Simulation summary

r2SCAN run on SrBa3F8 (I4/mmm), for T = 300 K finished: lattice thermal conductivity within one 100 nm grain (a) = 3.1 W/(m K), lattice thermal conductivity within one 100 nm grain (b) = 3.1 W/(m K), lattice thermal conductivity within one 100 nm grain (c) = 3.0 W/(m K)
r2SCAN run on YHSe (P-6m2), at 600 K finished: lattice thermal conductivity within one 100 nm grain (a) = 8.2 W/(m K), lattice thermal conductivity within one 100 nm grain (b) = 8.2 W/(m K), lattice thermal conductivity within one 100 nm grain (c) = 10 W/(m K)
r2SCAN run on GaScCaS4 (Imma), for T = 600 K finished: lattice thermal conductivity within one 100 nm grain (a) = 2.5 W/(m K), lattice thermal conductivity within one 100 nm grain (b) = 2.9 W/(m K), lattice thermal conductivity within one 100 nm grain (c) = 2.8 W/(m K)
r2SCAN+U run on VFeF6 (R-3), for T = 300 K finished: lattice thermal conductivity within one 100 nm grain (a) = 5.3 W/(m K), lattice thermal conductivity within one 100 nm grain (b) = 5.3 W/(m K), lattice thermal conductivity within one 100 nm grain (c) = 7.2 W/(m K)